First-principles data

| compound | space group | theory | formation energy [eV/atom] |
|---|---|---|---|
| ordered NiS$_{0.5}$Se$_{0.5}$ | P3m1 | revTPSS | -0.10 |